Computed values

- organosilicate glass (SiCOH) in porous form (methyl:Si = 2:3, cell formula Si27C18O45H54), one Cl2 molecule: transition-state theory on rev-vdW-DF2 on r2SCAN+rVV10 geometries (remark: not checked against measurements; the glass is a bond-switching model; may hold only below about 10^4 Pa; for the intact gas, which may also react with the glass; uncertain by an order of magnitude or more; a real film may be far more permeable; in some cells what the saddle joins is unconfirmed, or one of the path's saddles is unconfirmed, so the barrier may be too low, or the top is approximate, as no saddle converged, or a lower path may be missing, or the barrier is only a lower bound for its path) log10 permeability in mol/(m s Pa) at 25 °C (dilute-gas limit, median of 5 cells) -10.8
- amorphous SiO2 of low density, one Kr atom: transition-state theory on rev-vdW-DF2 on r2SCAN+rVV10 geometries (remark: not checked against measurements; the glass is a bond-switching model; may hold only below about 10^5 Pa; uncertain by an order of magnitude or more; a real film may be far more permeable) log10 permeability in mol/(m s Pa) at 25 °C (dilute-gas limit, median of 5 cells) -18.2
- amorphous Al2SiO5, one N2 molecule, at one cell's bottleneck, in a ring of 4 Al, 2 Si and 6 O atoms, centred 1.57 Å from the nearest atom of the undisturbed glass, closest contact N to O 2.40 Å: transition-state theory on r2SCAN+rVV10 (remark: not checked against measurements; a learned potential made the glass; bonds of the glass change; a lower path may be missing; uncertain by an order of magnitude or more; a real film may be far more permeable) log10 permeability coefficient (mol m⁻¹ s⁻¹ Pa⁻¹) for that cell at 25 °C, dilute gas -68.7, log10 permeability coefficient (mol m⁻¹ s⁻¹ Pa⁻¹) for that cell at 200 °C, dilute gas -49.1, log10 permeability coefficient (mol m⁻¹ s⁻¹ Pa⁻¹) for that cell at 400 °C, dilute gas -39.1, log10 permeability coefficient (mol m⁻¹ s⁻¹ Pa⁻¹) for that cell at 900 °C, dilute gas -28.8
- amorphous SiCN:H dielectric whose H atomic fraction is 21% (represented by Si46N32C26H28), one H2 molecule, bottleneck in one amorphous cell, ringed by 11 Si, 5 C and 6 N atoms, centred 1.87 Å from the closest atom of the unperturbed matrix, shortest contact d(H–H) = 1.88 Å: transition-state theory on r2SCAN+rVV10 (remark: not checked against measurements; the glass is a bond-switching model; for the intact gas, which may also react with the glass; uncertain by an order of magnitude or more; a real film may be far more permeable) log10 permeability coefficient (mol m⁻¹ s⁻¹ Pa⁻¹) for that cell at 25 °C, dilute gas -18.3, log10 permeability coefficient (mol m⁻¹ s⁻¹ Pa⁻¹) for that cell at 200 °C, dilute gas -16.3, log10 permeability coefficient (mol m⁻¹ s⁻¹ Pa⁻¹) for that cell at 400 °C, dilute gas -15.3
- a-SiOCN containing 11 at.% H (Si40O40N18C10H14 cell), one HCl molecule, at one supercell's bottleneck, with a closest H–O contact of 2.07 Å and its centre 1.96 Å from the nearest atom of the empty host: transition-state theory on r2SCAN+rVV10 (remark: not checked against measurements; the glass is a bond-switching model; may hold only below about 10^3 Pa; for the intact gas, which may also react with the glass; uncertain by an order of magnitude or more; a real film may be far more permeable) log10 permeability coefficient (mol m⁻¹ s⁻¹ Pa⁻¹) for that cell at 25 °C, dilute gas -18.6
- glassy Si2N2O, one Ne atom, bottleneck in one amorphous cell, ringed by 5 Si, 4 N and 1 O atoms, centred 2.07 Å from the closest atom of the unperturbed matrix, shortest contact d(Ne–N) = 2.31 Å: transition-state theory on r2SCAN+rVV10 (remark: not checked against measurements; a learned potential made the glass; uncertain by an order of magnitude or more; a real film may be far more permeable) log10 permeability coefficient (mol m⁻¹ s⁻¹ Pa⁻¹) for that cell at 25 °C, dilute gas -43.8, log10 permeability coefficient (mol m⁻¹ s⁻¹ Pa⁻¹) for that cell at 200 °C, dilute gas -32.9, log10 permeability coefficient (mol m⁻¹ s⁻¹ Pa⁻¹) for that cell at 400 °C, dilute gas -27.3, log10 permeability coefficient (mol m⁻¹ s⁻¹ Pa⁻¹) for that cell at 900 °C, dilute gas -21.7
- phosphosilicate glass with one P to eight Si (modelled as Si32P4O74), one He atom, at one cell's bottleneck, in a ring of 12 Si, 1 P and 13 O atoms, centred 2.22 Å from the nearest atom of the undisturbed glass, closest contact He to O 2.33 Å: transition-state theory on r2SCAN+rVV10 (remark: not checked against measurements; the glass is a bond-switching model; uncertain by an order of magnitude or more; a real film may be far more permeable) log10 permeability coefficient (mol m⁻¹ s⁻¹ Pa⁻¹) for that cell at 25 °C, dilute gas -16.9, log10 permeability coefficient (mol m⁻¹ s⁻¹ Pa⁻¹) for that cell at 200 °C, dilute gas -15.5, log10 permeability coefficient (mol m⁻¹ s⁻¹ Pa⁻¹) for that cell at 400 °C, dilute gas -14.8, log10 permeability coefficient (mol m⁻¹ s⁻¹ Pa⁻¹) for that cell at 900 °C, dilute gas -14.0
- hydrogen-containing amorphous carbon (36 at.% H, cell formula C96H54), one triplet O2 molecule, at the bottleneck of one cell, 21-membered C ring, centered 1.44 Å from the nearest atom of the unperturbed glass, shortest contact O–H 1.94 Å: transition-state theory on r2SCAN+rVV10 (remark: not checked against measurements; the glass is a bond-switching model; the search can miss sites where the gas takes an electron or reacts; may hold only below about 10^5 Pa; uncertain by an order of magnitude or more; a real film may be far more permeable) log10 permeability coefficient (mol m⁻¹ s⁻¹ Pa⁻¹) for that cell at 25 °C, dilute gas -31.9
- amorphous Si4O5N2, one Xe atom: transition-state theory on r2SCAN+rVV10 (remark: not checked against measurements; a learned potential made the glass; uncertain by an order of magnitude or more; a real film may be far more permeable) log10 permeability in mol/(m s Pa) at 25 °C (dilute-gas limit, median of 5 cells) -92.1, log10 permeability in mol/(m s Pa) at 200 °C (dilute-gas limit, median of 5 cells) -63.4, log10 permeability in mol/(m s Pa) at 400 °C (dilute-gas limit, median of 5 cells) -48.8, log10 permeability in mol/(m s Pa) at 900 °C (dilute-gas limit, median of 5 cells) -34.1
- glassy Si3N4, one H2 molecule, passing through a ring of 5 Si and 5 N at one periodic cell's bottleneck, centred 1.87 Å from the nearest atom of the undisturbed structure, closest contact 1.94 Å between H of the gas and N of the glass: transition-state theory on r2SCAN+rVV10 (remark: not checked against measurements; a learned potential made the glass; for the intact gas, which may also react with the glass; uncertain by an order of magnitude or more; a real film may be far more permeable) log10 permeability coefficient (mol m⁻¹ s⁻¹ Pa⁻¹) for that cell at 25 °C, dilute gas -49.2, log10 permeability coefficient (mol m⁻¹ s⁻¹ Pa⁻¹) for that cell at 200 °C, dilute gas -36.1, log10 permeability coefficient (mol m⁻¹ s⁻¹ Pa⁻¹) for that cell at 400 °C, dilute gas -29.5, log10 permeability coefficient (mol m⁻¹ s⁻¹ Pa⁻¹) for that cell at 900 °C, dilute gas -22.8
- OSG (SiCOH) with a Si-CH2-Si to Si-O-Si ratio of 1:3 (Si32C16O48H32 cell), one Kr atom, bottleneck in one cell, ring of 11 Si + 3 C + 8 O, center 0.95 Å from the closest atom of the pristine glass, closest contact d(Kr–H) = 2.43 Å: transition-state theory on r2SCAN+rVV10 (remark: not checked against measurements; the glass is a bond-switching model; uncertain by an order of magnitude or more; a real film may be far more permeable) log10 permeability coefficient (mol m⁻¹ s⁻¹ Pa⁻¹) for that cell at 200 °C, dilute gas -31.6, log10 permeability coefficient (mol m⁻¹ s⁻¹ Pa⁻¹) for that cell at 400 °C, dilute gas -26.5
- organosilicate glass (SiCOH) with CH3/Si = 1 (Si22C22O33H66 model), one HF molecule: transition-state theory on r2SCAN on r2SCAN+rVV10 geometries (remark: not checked against measurements; the glass is a bond-switching model; uncertain by an order of magnitude or more; a real film may be far more permeable; in some cells a lower path may be missing, or one of the path's saddles is unconfirmed, so the barrier may be too low, or the top is approximate, as no saddle converged) log10 permeability in mol/(m s Pa) at 200 °C (dilute-gas limit, median of 5 cells) -14.6, log10 permeability in mol/(m s Pa) at 400 °C (dilute-gas limit, median of 5 cells) -14.6
- a-SiBCN containing 8 at.% H (Si28B24N54C8H10 cell), one CO2 molecule: transition-state theory on r2SCAN on r2SCAN+rVV10 geometries (remark: not checked against measurements; the glass is a bond-switching model; for the intact gas, which may also react with the glass; may be too low, as a cell with no path isn't counted; uncertain by an order of magnitude or more; a real film may be far more permeable; in some cells the gas reacts beyond the saddle) log10 permeability in mol/(m s Pa) at 200 °C (dilute-gas limit, median of 3 cells) -27.9, log10 permeability in mol/(m s Pa) at 400 °C (dilute-gas limit, median of 3 cells) -24.2
- SiN:H (amorphous, H content 20 at.%, model Si44N62H26), one HF molecule: transition-state theory on rev-vdW-DF2 on r2SCAN+rVV10 geometries (remark: not checked against measurements; the glass is a bond-switching model; may hold only below about 10^-1 Pa; for the intact gas, which may also react with the glass; may be too low, as a cell with no path isn't counted; uncertain by an order of magnitude or more; a real film may be far more permeable; in some cells one of the path's saddles is unconfirmed, so the barrier may be too low) log10 permeability in mol/(m s Pa) at 25 °C (dilute-gas limit, median of 3 cells) -21.2
- amorphous SiCN:H dielectric whose H atomic fraction is 39% (represented by Si36N22C28H54), one Xe atom: transition-state theory on rev-vdW-DF2 on r2SCAN+rVV10 geometries (remark: not checked against measurements; the glass is a bond-switching model; uncertain by an order of magnitude or more; a real film may be far more permeable) log10 permeability in mol/(m s Pa) at 25 °C (dilute-gas limit, median of 5 cells) -41.0, log10 permeability in mol/(m s Pa) at 200 °C (dilute-gas limit, median of 5 cells) -31.2, log10 permeability in mol/(m s Pa) at 400 °C (dilute-gas limit, median of 5 cells) -26.2
- organosilicate glass (SiCOH) with one methyl group to three Si (modelled as Si30C10O55H30), one Xe atom, at one cell's bottleneck, centred 1.5 Å from the nearest atom of the undisturbed glass, closest contact Xe to H 2.81 Å: transition-state theory on r2SCAN+rVV10 (remark: not checked against measurements; the glass is a bond-switching model; uncertain by an order of magnitude or more; a real film may be far more permeable) log10 permeability coefficient (mol m⁻¹ s⁻¹ Pa⁻¹) for that cell at 25 °C, dilute gas -31.6, log10 permeability coefficient (mol m⁻¹ s⁻¹ Pa⁻¹) for that cell at 200 °C, dilute gas -25.2, log10 permeability coefficient (mol m⁻¹ s⁻¹ Pa⁻¹) for that cell at 400 °C, dilute gas -22.0
- glassy HfAl2O5, one H2O molecule, at one supercell's bottleneck, with a closest H–O contact of 1.45 Å and its centre 1.72 Å from the nearest atom of the empty host: transition-state theory on r2SCAN+rVV10 (remark: not checked against measurements; a learned potential made the glass; bonds of the glass change; for the intact gas, which may also react with the glass; the gas reacts beyond the saddle; uncertain by an order of magnitude or more; a real film may be far more permeable) log10 permeability coefficient (mol m⁻¹ s⁻¹ Pa⁻¹) for that cell at 200 °C, dilute gas -37.8, log10 permeability coefficient (mol m⁻¹ s⁻¹ Pa⁻¹) for that cell at 400 °C, dilute gas -31.5
- Si28B6P4O75 model of BPSG with three B and two P for every 14 Si, one H2O molecule: transition-state theory on r2SCAN+rVV10 (remark: not checked against measurements; the glass is a bond-switching model; may hold only below about 10^2 Pa; uncertain by an order of magnitude or more; a real film may be far more permeable; in some cells a lower path may be missing) log10 permeability in mol/(m s Pa) at 25 °C (dilute-gas limit, median of 5 cells) -16.8
- amorphous SiO2 with one OH group to six Si (modelled as Si36O75H6), one H2 molecule, at one cell's bottleneck, in a ring of 12 Si and 12 O atoms, centred 2.43 Å from the nearest atom of the undisturbed glass, closest contact H to O 2.40 Å: transition-state theory on r2SCAN+rVV10 (remark: not checked against measurements; the glass is a bond-switching model; uncertain by an order of magnitude or more; a real film may be far more permeable) log10 permeability coefficient (mol m⁻¹ s⁻¹ Pa⁻¹) for that cell at 25 °C, dilute gas -15.0, log10 permeability coefficient (mol m⁻¹ s⁻¹ Pa⁻¹) for that cell at 200 °C, dilute gas -14.1, log10 permeability coefficient (mol m⁻¹ s⁻¹ Pa⁻¹) for that cell at 400 °C, dilute gas -13.7
- hydrogen-free a-SiOC containing 9 at.% carbon (Si42C10O64 cell), one H2 molecule, diffusion bottleneck of a single cell, in an Si6C1O5 ring, centered 1.72 Å from the closest atom of the guest-free glass, closest contact d(H–O) = 2.18 Å: transition-state theory on r2SCAN+rVV10 (remark: not checked against measurements; the glass is a bond-switching model; uncertain by an order of magnitude or more; a real film may be far more permeable) log10 permeability coefficient (mol m⁻¹ s⁻¹ Pa⁻¹) for that cell at 25 °C, dilute gas -32.2, log10 permeability coefficient (mol m⁻¹ s⁻¹ Pa⁻¹) for that cell at 200 °C, dilute gas -25.3, log10 permeability coefficient (mol m⁻¹ s⁻¹ Pa⁻¹) for that cell at 400 °C, dilute gas -21.7, log10 permeability coefficient (mol m⁻¹ s⁻¹ Pa⁻¹) for that cell at 900 °C, dilute gas -18.0